LaAlO3 in the amorphous state, reaction La-O + CH3OH → La-OCH3 + H-O of one molecule with one La-O bond, at one 2.33 Å bond picked as typical, with the attacked La bonded to 7 O, and the leaving O to 1 Al and 2 La at angles of 98° and 131° to the bond, before the molecule comes
functional: r2SCAN+rVV10
remark: a learned potential made the glass
Bader charge of the attacked La: 2.15 e
Bader charge of the leaving O: -1.52 e

subsurface interstitial N under the stepped Ru(10-15) surface, 1.0 N atoms/nm², most stable site 2.15 to 4.3 Å deep
functional: RPBE on rescaled rev-vdW-DF2 geometries
remark: the same calculation in rev-vdW-DF2 missed its lab check on pure metals
absorption energy (N taken from gaseous NH3 minus 3/2 H2, negative if exothermic): 2.97 eV
energy relative to N on the surface: 3.10 eV